Compound & Symmetry & Case & Theory & Remark & Result \\
\hline
tetragonal CoNi$_{5}$Si$_{3}$ & I-4m2, tetragonal & on the lattice of CoPt5Si3 & rev-vdW-DF2 & - & computed bandgap 0.00 eV \\
monoclinic Pb$_{2}$Cd$_{2}$ZnSe$_{5}$ & Cm, monoclinic & - & r2SCAN & - & hole effective mass (harmonic mean over directions) 0.397 m_e \\
rhombohedral SnGeSe$_{2}$ & R-3m, rhombohedral & +3% uniaxial strain along [11-20], other dimensions held & PET-OMat-S (machine-learned potential) & - & strain energy E$_{s}$ 5.511 meV/atom; tension-positive uniaxial stress 2.295 GPa \\
rhombohedral Li$_{6}$UO$_{6}$ & R-3m, rhombohedral & +3% biaxial strain in the (0001) plane & r2SCAN+D4 & - & strain energy E$_{s}$ 11.67 meV/atom; half-trace of the in-plane stress tensor (compression negative) 5.301 GPa \\
LaBiIn2O6 & Pmn21 & +0.5% biaxial strain in the (010) plane & r2SCAN & - & energy at which optical absorption first reaches 10 per micrometre 3.814 eV; reflectance (589 nm) 16.32 %; refractive index n (λ = 589 nm) 2.355; imaginary refractive index (589 nm) 0.000; refractive index n (λ = 193 nm) 2.224; imaginary refractive index (193 nm) 1.376 \\
orthorhombic HgBe$_{4}$S$_{3}$Se$_{2}$ & Imm2, orthorhombic & - & PBEsol & - & volume per atom 17.2 Å3/atom \\
montroydite (HgO) & Pnma & -0.8% biaxial strain in the (010) plane & r2SCAN+D3(BJ) & - & electron effective mass m* 1.02 m_e \\
triclinic CdGaAlSe$_{2}$TeS & P1, triclinic & - & LDA & - & computed lowest direct bandgap 1.325 eV \\
monoclinic B$_{2}$Al$_{3}$AsSb$_{4}$ & Cm, monoclinic & - & PET-OMat-S+D3(BJ) (machine-learned potential) & - & Hill shear modulus 36.70 GPa; modulus of elasticity (Hill average) 93.70 GPa; isotropic Poisson ratio (VRH) 0.277; hardness (Vickers, empirical estimate) 5.542 GPa; isotropic aggregate V$_{P}$ 5.000 km/s; polycrystalline transverse sound velocity 2.779 km/s \\
orthorhombic Cd$_{2}$SnO$_{4}$ & Fddd, orthorhombic & - & SG4 & - & polycrystalline transverse sound velocity 1.783 km/s; Debye temperature from elastic constants 246.4 K \\
orthorhombic Mg$_{3}$GeS$_{2}$Se$_{2}$ & Cmmm, orthorhombic & - & LDA & - & electron effective mass m* 0.26 m_e \\
monoclinic Zr$_{2}$W$_{2}$N$_{3}$ & C2/m, monoclinic & +1.6% uniaxial strain along [100], other dimensions held & MVS & - & average DOS within approximately ±0.2 eV of the Fermi level 0.235 states/eV per atom \\
triclinic C$_{8}$H$_{8}$OS$_{2}$ & P-1, triclinic & - & r2SCAN+D3(BJ) & - & c lattice constant 8.078 Å; calculated density 1.577 g/cm^3; nearest-neighbor distance averaged over all atoms 1.213 Å; minimum first-shell distance around C 1.088 Å; first-shell C bond distance (max.) 1.504 Å \\
V3CP & Cmcm & -1% biaxial strain in the (001) plane & PET-OMat-S (machine-learned potential) & - & volume per atom 11.2 Å3/atom \\
monoclinic C$_{10}$H$_{9}$NO$_{2}$ & P2$_{1}$, monoclinic & at 1 GPa & r2SCAN+D3(BJ) & without LO-TO splitting & highest optical phonon frequency at Γ 3219 cm^-1 \\
Sc3Al2Ga2N7 & R3m & - & MACE-MPA-0 (machine-learned potential) & - & Hill shear modulus 114.9 GPa; modulus of elasticity (Hill average) 293.7 GPa; elastic constant C$_{11}$ 426.0 GPa; elastic constant C$_{12}$ 150.0 GPa; elastic constant C$_{13}$ 93.79 GPa; elastic constant C$_{33}$ 455.7 GPa \\
orthorhombic Ag$_{3}$CuRu$_{2}$ & Amm2, orthorhombic & +1.5% biaxial strain in the (001) plane & PBEsol & - & average DOS within approximately ±0.2 eV of the Fermi level 1.165 states/eV per atom; largest local spin magnetic moment μ$_{spin}$ 0.000 μB; strain energy E$_{s}$ 5.470 meV/atom; half-trace of the in-plane stress tensor (compression negative) 4.023 GPa \\
tetragonal Ta$_{4}$RhSi & I422, tetragonal & - & LDA & - & average DOS within approximately ±0.2 eV of the Fermi level 0.804 states/eV per atom \\
Fe7Ir & P4/mmm & - & PET-OMat-S (machine-learned potential) & - & heat of formation -0.02 eV/atom \\
orthorhombic Ni$_{5}$PdGe$_{3}$ & Amm2, orthorhombic & - & SCAN+rVV10 & doubtful: it includes the strain energy of another functional's geometry & heat of formation -0.38 eV/atom \\
Sr2SO & Pmma & - & WC & - & volume per atom 21.5 Å3/atom \\
Pt2NiAgCo8 & P2/m & - & EAM (force field) & without LO-TO splitting & highest optical phonon frequency at Γ 286 cm^-1 \\
hexagonal CsMnBr$_{3}$ & P6$_{3}$/mmc, hexagonal & +2% biaxial strain in the (0001) plane, other dimensions held & r2SCAN & not the ground state; doubtful & hole effective mass (harmonic mean over directions) 1.341 m_e \\
trigonal Al$_{2}$P$_{2}$SnO$_{8}$ & P-3, trigonal & - & HSEsol & - & computed bandgap 0.00 eV \\